β-Si3N4(0001) with 6.0 NH2 and 6.0 NH per nm², band of the bend of NH bonded to two Si (mixed with the torsion of NH2 bonded to Si; the lower in wavenumber of 2 such; one mode per cell) at the reacting site after the step N-H* + HfCl4 → N-HfCl3* + HCl, 1.5 nm² cell by r2SCAN+rVV10 (remark: such values missed their lab check in r2SCAN+rVV10; the product may have lower forms) => harmonic vibrational frequency 693 cm^-1, vibrational wavenumber in the harmonic approximation with hydrogen exchanged for deuterium 493 cm^-1
monoclinic hafnium oxide, Cu_i-Si_Hf complex, charge +2, C1 symmetry, local vibrational mode: the only one, mainly a stretch of O-Si by r2SCAN (remark: its lab check passed, but had no case like this; may lie within the host's longitudinal optical band) => harmonic frequency 860 cm^-1, harmonic frequency with the defect's ²⁸Si replaced by ³⁰Si 852 cm^-1, ω_harm (¹⁶O→¹⁸O, one O at 1.66 Å from defect Si) 831 cm^-1